DFT results

crystal	system	functional	remark	smallest-magnitude principal value of the ⁶⁹Ga hyperfine tensor [MHz]	⁶⁹Ga principal hyperfine coupling constant (second largest in magnitude) [MHz]	principal value of A(⁶⁹Ga) with the greatest magnitude [MHz]
zinc blende GaP	Te_{P}–Hᵢ center, charge +1, spin 1/2, about Cs symmetry, nucleus: Ga with 4 P at 2.36 to 2.62 Å, with the most spin	HSE06	this charge is never the stable one; the isotropic part lacks core polarization	1150	1151	1347
hexagonal GaN	Pd_{Ga}, charge -1, spin 1, about Cs symmetry, nucleus: Ga with 4 N at 1.90 to 1.96 Å, 3.24 Å from the atom with the most spin, mean of 2 alike	HSE06	the isotropic part lacks core polarization	-16.3	-17.4	-18.3
β-Ga₂O₃	Mo_{Ga}, charge +1, spin 1, on the Ga site with 6 O at a mean 2.00 Å, about C1 symmetry, nucleus: Ga with 4 O at 1.83 to 1.85 Å, 3.38 Å from the atom with the most spin	HSE06	the isotropic part lacks core polarization	28.1	28.3	32.7
cubic GaAs	Ti_{Ga}, charge 0, spin 1/2, about D2d symmetry, nucleus: Ga with 4 As at 2.45 to 2.46 Å, 4.01 Å from the atom with the most spin, mean of 4 alike	HSE06	the isotropic part lacks core polarization	-0.42	1.41	1.63